Simulation summary

the reaction Ru(cymene)(chd)* → Ru(chd)* + cymene* on Ru(0001) precovered with 3.8 NH per nm², 1.59 nm² cell, chd: 1,3-cyclohexadiene, cymene: p-cymene / harmonic transition-state theory on optB88-vdW//rev-vdW-DF2 (remark: the same calculation in rev-vdW-DF2 missed its lab check on clean surfaces' barriers; any barrier to entering the layer is left out; DFT didn't follow the whole path; the saddle is mainly another motion than the bond's breaking; may be too fast, as any rise to the separated fragments isn't counted) / log10 of the reaction probability per collision from the gas (300 °C, if the layer doesn't block it): -4.4
reaction Mo((CH3)3CN)2Cl2* → Mo((CH3)3CN)2Cl* + Cl* on Mo(110) precovered with 5.7 CH3 per nm², surface cell area 1.75 nm² / harmonic transition-state theory on optB88-vdW//rev-vdW-DF2 (remark: the same calculation in rev-vdW-DF2 missed its lab check on clean surfaces' barriers; the saddle has no imaginary mode on a rigid slab; may be too fast, as any rise to the separated fragments isn't counted) / log10 of the reaction probability per collision from the gas (300 °C, if the layer doesn't block it): 0.0